Calculations on an O atom (neighbours Ga at 1.80 Å (which has 4 O), Ga at 1.80 Å (4 O); 2.92 Å from the defect) at interstitial H (charge -1; as H on metal; nearest metals Ga at 1.7 Å, Zn at 1.8 Å, Zn at 2.7 Å, Ga at 3.0 Å and Ga at 3.1 Å) in amorphous In-Ga-Zn oxide (In:Ga:Zn = 2:2:1) with LAK on r2SCAN geometries (remark: such values missed their lab check; a learned potential made the glass; usually not the lowest form at this charge; the sign means little, as η is near 1) yield a ¹⁷O quadrupolar coupling constant C_Q of 4.97 MHz and a quadrupolar asymmetry of 0.95.
With transition-state theory on rev-vdW-DF2//r2SCAN+rVV10, we obtain for MoOCl4 adsorbed on a full inhibitor layer of bis(dimethylamino)dimethylsilane (bound by SiMe2(NMe2)2 + H* → SiC4H12N* + C2H7N; 1.8 per nm²), less one molecule per cell, on amorphous Al<sub>2</sub>O<sub>3</sub> with 7.2×10¹⁴ OH/cm² (1.11 nm² cell, gas at 10 Pa) (remark: not checked against measurements; one patch of a glass that a learned potential made; the slab has a lower form; with estimated vibrations) a lg θ<sub>eq</sub> for molecular adsorption at 400 °C, with no reactions considered of -8.0.
With RPBE, we obtain for Cl solute at the Σ5 (310)[001] STGB in bcc Mo (1.27 solute atoms per nm²) (remark: the same calculation in r2SCAN missed its lab check) a lowest segregation energy E<sub>seg</sub>,min with respect to the most stable solute site in bulk Mo (negative if bound) of -1.55 eV.
Calculations on one N<sub>2</sub> molecule on a freestanding h-BN monolayer with one hydrogen-passivated nanopore (a six-atom hexagon removed, 6 rim atoms, one H per rim atom) (at the transition state for passing through) with r2SCAN+rVV10 yield a frozen-sheet ν̃_harm of the highest guest mode of 2442 cm^-1, a 2nd highest guest harmonic frequency in the rigid-sheet approximation of 231 cm^-1, a guest harmonic frequency ω (mode 3 in descending order, sheet held stationary) of 221 cm^-1, a 4th highest harmonic vibrational frequency of the guest with the sheet fixed of 135 cm^-1 and a 5th highest harmonic vibrational frequency of the guest with the sheet fixed of 127 cm^-1.
With r2SCAN + Boltzmann transport with a constant mean free path, we obtain for Pd5Pb3 (C2/c) (r2SCAN structure, axes c < b < a) (remark: this method missed its lab check; the bands' parts of the mean Hall coefficient nearly cancel, so unequal scattering could change even its sign) a direction-averaged initial slope dρ_H/dB of the ordinary Hall resistivity at 295 K (negative if electron-like) of -0.035 ×10⁻¹⁰ m³/C.
With r2SCAN with a full core hole, we obtain for an O atom (neighbours In at 2.11 Å (which has 5 O), In at 2.13 Å (6 O), In at 2.16 Å (6 O), In at 2.44 Å (5 O)) in amorphous-phase In<sub>2</sub>O<sub>3</sub> (defect-free, quenched sample 4, 1 eV broadening, energy scale calibrated to ZnO's measured peak) (remark: not checked against measurements; a learned potential made the glass) a X-ray absorption cross-section σ at O K-edge peak 1 of 2 of 1.36 Mb and a cross section at the 2nd of 2 maxima in the O K-edge NEXAFS of 0.71 Mb.
With LDA, we obtain for tetragonal (P42/nmc) Hf0.5Zr0.5O2 with Sb on 6.25% of the cation sites and compensating vacancies on 1.56% of the O sites (stress-free, one quasi-random Hf15Zr15Sb2O63 cell) (remark: the same calculation in r2SCAN+rVV10 missed its lab check; the tetragonal cell is distorted, and is tetragonal only on average) a ΔE vs. Pca2_1 of 12.3 meV per formula unit.
With ωB97X-D3(BJ), we obtain for gaseous Pt(C2H4)(CO)2⁻ (doublet, anion of: dicarbonyl(ethylene)platinum) a shortest distance from the central platinum atom to a ligand carbon atom of 1.911 angstrom, a largest Pt–C separation between centre and ligand of 2.124 angstrom, a carbon–platinum–carbon angle of 112 ° and a C-Pt-C2H4 angle of 124 degrees.
Calculations on h-BN-like GaN with 8.33% Lu substitution on the cation sublattice, layers constrained to be planar (clamped to the wurtzite phase's (0001) plane at +3% biaxial strain, one quasi-random Ga44Lu4N48 cell) with r2SCAN+rVV10 yield a Ga effective coordination number of 3.4, a mean bond length of gallium atoms of 1.920 angstrom, a Lu effective coordination number of 4.5, a mean bond length of lutetium atoms of 2.168 angstrom, a N effective coordination number of 3.3 and a mean bond length of nitrogen atoms of 1.930 angstrom.
With HSE06 ΔSCF, we obtain for a Si atom (bonded to 3 O at 1.64 to 1.65 Å and 1 Si at 2.42 Å; 1.4 Å from the defect's centre; 5.1 Å into the amorphous SiO2 from the interface at the Ga face (0001) of GaN) at an O vacancy (charge 0; 4.4 Å into the amorphous SiO2 from the interface at the Ga face (0001) of GaN) in a stack of SiO<sub>2</sub>/GaN (polar faces) (remark: atoms' shifts narrowly missed their lab check; one small model of the interface; the frozen core made Si's shifts 12% too large in test molecules) a Si 2p BE shift (reference: mean peak position inside the amorphous SiO<sub>2</sub>, defect absent) of -0.76 eV.
With HSE06 on r2SCAN geometries, we obtain for an In atom (bonded to 6 O; 3.10 Å from the defect) at interstitial H (charge +1; as a hydroxyl; nearest metals Ga at 2.4 Å, Zn at 2.5 Å, In at 2.7 Å, Ga at 2.8 Å and In at 3.1 Å) in amorphous-phase InGaZnO<sub>4</sub> (remark: such values missed their lab check, which had only other elements; a learned potential made the glass) a ¹¹⁵In quadrupolar coupling constant C_Q of -252 MHz.
Calculations on one impact of a neutral 25 eV He atom on clean W(100) (incident along the normal, on a line that passes 1.46 Å from W at the top and 1.59 Å from W at the top, slab at 0 K) with PBEsol molecular dynamics (remark: not checked against measurements; the slab relaxed to another structure in this functional; one trajectory, not a mean) yield a He projectile depth at deepest penetration (from the topmost host atom, positive downward) of 3.92 angstrom and a greatest recoil energy of any of the slab's atoms of 2.76 eV.
With HSE06, we obtain for wurtzite GaN with Zn on 12.5% of the cation sites and W on 4.17% of the cation sites (stress-free, one quasi-random Ga40Zn6W2N48 cell, single domain) (remark: the same calculation in r2SCAN+rVV10 missed its lab check) a piezoelectric coefficient d<sub>33</sub> of 2.8 pm/V, a piezoelectric coefficient d<sub>31</sub> of -1.4 pm/V, a piezoelectric coefficient d<sub>15</sub> of -2.6 pm/V and an effective piezoelectric coefficient d33,f of a clamped film along c of 2.05 pm/V.
With r2SCAN with HSE06 band edges + a polaron self-interaction correction, we obtain for an In-on-Ge substitution in alpha-quartz GeO<sub>2</sub> (remark: this method missed its lab check on levels) a zero-phonon transition energy for electron capture by the q = 0 defect of 3.14 eV, a lattice relaxation energy for electron capture by the 0 charge state of 1.29 eV, an average vibrational quantum for electron capture by a centre of charge 0 of 53 meV, a lower-bound estimate of the Huang–Rhys parameter S for electron trapping in charge state 0 of 24.6, a classical electron capture barrier for charge state 0 of 0.66 eV and an emission linewidth at 300 K for electron capture by the 0 charge state of 0.70 eV.
Calculations on a Si–C defect pair (Si<sub>Hf</sub>–C<sub>O</sub>) in monoclinic HfO<sub>2</sub> (charge +2, at a 3-fold site of O, C1 symmetry, atom: the defect's C, with 2 O, 1 Si and 1 Hf as neighbours) with r2SCAN yield a highest local vibrational mode (LVM) frequency with only this atom allowed to move of 904 cm^-1, an Einstein wavenumber along the intermediate principal axis (all other atoms fixed) of 714 cm^-1 and a ν̃_E (softest axis, all other atoms fixed) of 601 cm^-1.
With r2SCAN-D4//ωB97X-D3(BJ), we obtain for the gas-phase adduct of SiHCl<sub>3</sub> with HN(CH<sub>3</sub>)<sub>2</sub> preceding protonolysis to SiHCl<sub>2</sub>N(CH<sub>3</sub>)<sub>2</sub> and HCl (singlet) (remark: not checked against measurements) a ΔH(298 K) relative to separated reactants of -28.2 kJ/mol.
Calculations on an isolated Ag⁰–I⁰ atom pair (lowest electronic state found, spin-unrestricted) with scalar-relativistic r2SCAN yield an expectation value of the S² operator with the atoms 0.35 Å apart of 0.00, an expectation value of the S² operator with the atoms 0.4 Å apart of 0.00, an expectation value of the S² operator with the atoms 0.45 Å apart of 0.00, an expectation value of the S² operator with the atoms 0.5 Å apart of 2.00, an expectation value of the S² operator with the atoms 0.6 Å apart of 2.00 and an expectation value of the S² operator with the atoms 0.7 Å apart of 1.01.
Calculations on 4H-SiC (P63mc) with In on 6.25% of the C sites (3.0×10²¹ cm⁻³) (periodic array of neutral dopants, site beside 4 Si (hexagonal), at the undoped r2SCAN lattice, site symmetry 3m, no spin-orbit coupling) with LAK on r2SCAN geometries (remark: not checked against measurements; another form is close in energy, and other methods may prefer it; the conduction band edge is ill-defined) yield a change in energy on doping of the lowest component of the split majority-spin conduction band edge of -2.978 eV, a fraction of the majority-spin conduction-band-edge spectral weight in the lowest of its split levels of 11 %, a doping-induced conduction band edge shift ΔE<sub>c</sub> for the second split level from the bottom (majority spin) of -0.123 eV, a spectral weight of the second-lowest level into which the conduction band edge splits (majority spin) of 14 %, a shift on doping of the third-lowest level into which the conduction band edge splits (majority spin) of 0.105 eV and a spectral weight of the third-lowest level into which the conduction band edge splits (majority spin) of 38 %.
Calculations on the gas-phase reaction In(SiH3)Cl2 → InCl2 + SiH3 with r2SCAN-D4//PBE0-D3(BJ) (remark: not checked against measurements) yield a BDE_298 of 237.1 kJ/mol.
With HISS + transition-state theory with r2SCAN prefactors, we obtain for hydrogen interstitial defect in a-Ga-Zn-O, Ga/Zn = 1/5 (mean over sites) (remark: a learned potential made the glass; not checked against measurements; a larger cell would probably lower r2SCAN's barrier at most sites) a log10 of the hop rate (s⁻¹) for the lowest-barrier jump of metal-bound H to form a hydroxyl, charge state -1, 100 °C of -2.8, a log10 of the hop rate (s⁻¹) for the lowest-barrier jump of metal-bound H to form a hydroxyl, charge state -1, 250 °C of 1.7 and a log10 of the hop rate (s⁻¹) for the lowest-barrier jump of metal-bound H to form a hydroxyl, charge state -1, 400 °C of 4.3.
With DD-PBE0 on r2SCAN geometries, we obtain for an extra Cu atom in fluorosilicate glass (SiOF) with 7% F (charge +1, Fermi level at mid-gap, mean over cells' lowest sites) (remark: not checked against measurements; the glass is a bond-switching model) a solution energy (atomic Cu reference) of -1.98 eV.
With PBE0-D3(BJ)//ωB97X-D3(BJ), we obtain for the gas-phase dissociation Ni(EtCp)H → NiH + EtCp (remark: not checked against measurements) a 0 K bond dissociation energy of 2.76 eV.
With r2SCAN ΔSCF on HSE06 geometries, we obtain for an Al atom (bonded to 3 O at 1.83 to 1.87 Å and 1 Hf at 3.09 Å; 1.5 Å from the defect's centre; 1.1 Å into the amorphous Al2O3 from the interface) at an O vacancy (charge -2; 0.5 Å into the amorphous Al2O3 from the interface) in a stack of amorphous HfO2 on amorphous Al2O3 (remark: atoms' shifts narrowly missed their lab check; one small model of the interface; the frozen core made Al's shifts 12% off in test molecules) a change in the same atom's Al 2p binding energy on introducing the defect of -1.45 eV.
Calculations on the 64° (-1 -3 5)/(-2 0 1) asymmetric grain boundary in MnP-type NiSi with LAK + Landauer transport (remark: the same calculation in r2SCAN missed its lab check on pure metals' clean boundaries) yield a resistance–area product (RA) of 2.40 fΩ m², an average reflection probability R for electrons incident from the (-1 -3 5) grain of 56.1 %, an average reflection probability R for electrons incident from the (-2 0 1) grain of 61.3 % and a G/A (Landauer) of 0.2449 ×10¹⁵ S/m².
With DLPNO-CCSD(T)/CBS//B3LYP-D4 plus ωB97M-V/SMD solvation, we obtain for the aqueous cleavage of the Si-N bond of SiF3-NHSiH3 (a cluster model of silicon nitride) by water (helped by H3PO4) (3 further explicit waters, etchant at 1 mol/L, associative path) (remark: this method missed its lab check; ωB97M-V's Si-N barriers are far below those from measured etch rates) a ΔG‡(25 °C, largest rise from reactants or any earlier minimum) of 56.3 kJ/mol and a log10 of the reaction rate per bond in 1/s from the Eyring equation at 25 °C with 1 M etchant of 2.9.
Calculations on t-phase HfO<sub>2</sub> (space group P42/nmc) with 12.5 cation% Y and 12.5 cation% Nb (stress-free, one quasi-random Hf24Y4Nb4O64 cell) with r2SCAN+rVV10 (remark: the tetragonal cell is distorted, and is tetragonal only on average) yield a mass density ρ of 9.345 g/cm^3 and an effective frequency of the polar phonons of 224 cm^-1.
Calculations on the reactant complex of the gas-phase ligand exchange Ru(Me-amd)2(CO)2 + AlH3 → RuH(Me-amd)(CO)2 + AlH2(Me-amd) (singlet; Me-amd: N,N'-dimethylacetamidinate) with PW6B95-D3(BJ)//ωB97X-D3(BJ) (remark: not checked against measurements) yield a ΔH(298 K) relative to separated reactants of -119.6 kJ/mol.
Calculations on an O atom (of a hydroxyl; neighbours Zn at 1.89 Å (which has 4 O), Zn at 1.93 Å (4 O); H at 0.977 Å; 0.98 Å from the defect) at interstitial H (charge +1; as a hydroxyl; nearest metals Zn at 2.4 Å, Zn at 2.5 Å, Zn at 2.6 Å, In at 2.8 Å and In at 3.6 Å) in amorphous 4:2:3 indium-gallium-zinc oxide with HSE06 ΔSCF on r2SCAN geometries (remark: a learned potential made the glass; includes a lasting rearrangement of the glass; without the cell's charged background, about 0.2 eV higher per unit of positive charge) yield an O 1s chemical shift in binding energy, referenced to the average of all O sites in the defect-free film of 0.93 eV.
Calculations on the aqueous cleavage of the Zn-O bond of Zn(OH)(H2O)2-OZn(OH)(H2O)2 (a cluster model of an oxide of In, Ga, Zn or Sn, such as IGZO or ITO) by two HF (3 further explicit waters, etchant at 1 mol/L, its parts already together, a path on which the metal first binds the new group) with ωB97M-V/SMD//B3LYP-D4 (remark: this method missed its lab check; the metal has fewer neighbors than in many solids, so may react far more easily than its film; the metal may hold too few waters; ωB97M-V's barriers on metals are below measured ones; forms with a further bridge, which can be much lower, were left out) yield a gas-phase electronic energy component of the Gibbs free energy of activation at 25 °C of 19.3 kJ/mol, a ΔΔG‡_solv (continuum model, 25 °C) of 6.3 kJ/mol, a ZPE contribution to ΔG‡ at 25 °C of 1.8 kJ/mol, a thermal enthalpy term in the activation free energy at 25 °C of -4.5 kJ/mol and a -TΔS term in the Gibbs free energy barrier at 25 °C of 9.8 kJ/mol.
Calculations on the gas-phase reaction cyclo[CH2CH2CH2CH2CH2CH2CH2CH2] → cyclo[CH2CH2CH2CH2CH2CH2CH2CH] + H with ωB97M(2)//PBE0-D3(BJ) yield a heat of reaction, ΔH, at 298 K of 395.3 kJ/mol.
Calculations on gaseous Al(CH2CHCH2)(C2H5)2 (10 Pa in 100 Pa of N2) with unimolecular rate theory on ωB97M(2)//PBE0-D3(BJ) (remark: the same calculation in ωB97M-V missed its lab check on main-group rates) yield a log k upper limit (base 10, k in s⁻¹) for total one-step unimolecular decomposition at 100 °C of -6.7, a log k upper limit (base 10, k in s⁻¹) for total one-step unimolecular decomposition at 200 °C of -2.5, a log k upper limit (base 10, k in s⁻¹) for total one-step unimolecular decomposition at 300 °C of 0.2, a log k upper limit (base 10, k in s⁻¹) for total one-step unimolecular decomposition at 400 °C of 2.1 and a conservative (lower-bound) decomposition temperature, total one-step unimolecular rate of 0.01 s⁻¹ of 215 °C.
With PBEsol ΔSCF on r2SCAN+rVV10 geometries, we obtain for a C atom (bonded to 3 H and C; one of 6 alike) of intact adsorbed Al(OiPr)3 on α-cristobalite SiO2(101) with 4.9 single silanols per nm² (coverage 0.61 per nm²) (remark: not checked against measurements) a core-level C 1s binding-energy shift (relative to C bonded to 3 H and C in gaseous Al(OiPr)3) of -0.52 eV.